crystal  system  theory  remark  shortest bond length Cu-Cu [Å]  longest bond length Cu-Cu [Å]  bond length Cu-La (to the adsorbate) [Å]
adsorbate-free Cu(111)  surface Cu atom (bonded to 9 Cu, and to La of the adsorbate; level with the adsorbate-free surface's top heavy atom; one of 4 alike) beside reacted LaCp3 (split into C10H10La (on Cu) and C5H5 (on Cu)), adsorbate coverage of 1.14 per nm²  r2SCAN+rVV10  other products may be lower  2.49  2.53  3.52